Computed values

1. Be12Co (I4/mmm, no. 139), structure optimized with r2SCAN: HSE06 + Boltzmann transport with a constant mean free path (remark: not checked against measurements) Δρ_⊥/ρ_0 (orbital, averaged over three axes, Bλ = 100 T·nm) 0.79 %, Δρ_⊥/ρ_0 (orbital, averaged over three axes, Bλ = 1000 T·nm) 24 %, orbital magnetoresistance with field parallel to current (average of three axes, B times mean free path = 100 T nm) 0.22 %, orbital magnetoresistance with field parallel to current (average of three axes, B times mean free path = 1000 T nm) 3.4 %
2. amorphous In-Ga-Zn oxide (In:Ga:Zn = 1:3:6), O atom (neighbours Ga at 1.86 Å (which has 3 O), Zn at 1.89 Å (4 O), In at 2.11 Å (5 O); 2.93 Å from the defect) at an O vacancy (charge +1; the missing O was bonded to 1 Ga and 3 Zn; nearest metals Ga at 1.7 Å, Zn at 2.1 Å, Zn at 2.4 Å, Zn at 2.7 Å and Zn at 3.3 Å): LAK on r2SCAN geometries (remark: a learned potential made the glass; this form is never the stable one in HSE06) s contribution to the local spin moment in the PAW sphere 0.007 electrons, α minus β p-electron population in the atom's PAW sphere 0.038 electrons
3. a-Si3N4 with 4.3 F/nm² and 4.3 NH/nm², inhibitor layer of aniline (bound by aniline → C6H6N* + H*, opening a bond of the surface), 0.9 molecules per nm² in a 1.16 nm² surface cell: r2SCAN+rVV10 (remark: one patch of a glass that a learned potential made; the slab has a lower form; this layer may not form) vdW surface coverage fraction 0.33, diameter of the widest gap between adsorbed molecules 7.8 angstrom, ⟨z_top⟩ of the adsorbed molecules relative to the surface 4.1 angstrom
4. dissociative (e,2e) reaction of gas-phase MnCl yielding Mn⁺ and atomic Cl: PBE0-D3(BJ)//ωB97X-D3(BJ) (remark: not checked against measurements) thermochemical onset at 0 K 10.87 eV